Computed values

GGA-PBEsol run on Fe13Ge3 (space group Pm-3m) finished: bulk resistivity at room temperature = 31 micro-ohm cm
r2SCAN+SOC run on BaAsS2 (space group P21/c) finished: intrinsic Seebeck coefficient at 900 K with DOS scattering = -632 μV K⁻¹